Computed values

We ran PBEsol+SOC on TiGa7 (Fm-3m) (-0.5% biaxial strain in the (001) plane) and found that its calculated bandgap is 0.00 eV.